First-principles data

1st TS for Si-O cleavage with HF₂⁻(aq) as the etching species and the Si(OH)₃-OSiH₃ cluster standing in for SiO₂, 3 further explicit waters, etchant at 1 mol/L, associative path; at this point: Si-F forms and H transfer / ωB97M-V/SMD//B3LYP-D4 / WBI of the Si–O bond to the leaving group: 0.63 / IAO net charge q(Si) of the central atom: 1.90 e / IAO charge on the leaving O: -1.04 e / Wiberg bond index of the forming Si–F bond: 0.23